DFT results

α-quartz silica by r2SCAN -> lowest zone-center optical phonon frequency (negative if imaginary) 129.4 cm-1, mean κ$_{lat}$ (T = 300 K) 6.904 W/m·K, κ$_L$ (⊥ c, 300 K) 5.362 W/m·K, c-axis phonon thermal conductivity κ$_{ph}$ at T = 300 K 9.988 W/m·K, mean κ$_{lat}$ of the monoisotopic crystal at T = 300 K 6.920 W/m·K; vs measured: thermal conductivity 9 W/(m K) (quartz, typical rounded value), thermal conductivity 0.0621 W/(cm K), or 6.21 W/(m K) (α-quartz, single crystal, in the basal plane, 300 K), thermal conductivity 12 W/(m K) (quartz, along c, 323 K)
monoclinic ordered Nb2CSe0.5S0.5Te (#8), (100) plane strained biaxially by +0.5% by rVV10 -> lowest zone-center optical phonon frequency (negative if imaginary) 88.03 cm-1
W$_2$CoNi (Pmm2) by SevenNet-l3i5 (machine-learned potential) (remark: without LO-TO splitting) -> maximum zone-center phonon frequency (no LO-TO splitting) 281 cm-1
RhNi$_2$Al$_3$ (P-3m1) by HSE06 -> cell volume per atom 12.3 Å^3/atom
Kr (krypton) (Pm-3n), 1.5 GPa by rVV10 -> cell volume per atom 37.4 Å^3/atom
GaB$_4$As$_4$Sb (Imm2) by optB88-vdW (remark: doubtful: it includes the strain energy of another functional's geometry) -> formation enthalpy 0.12 eV/atom
CaCuPtSi$_2$ (I-4m2), -1.2% equibiaxial strain in (001) by rVV10 -> cell volume per atom 17.1 Å^3/atom
SrSb2O4 (C2/m) by r2SCAN+D3(BJ) -> effective mass of electrons 0.98 m_0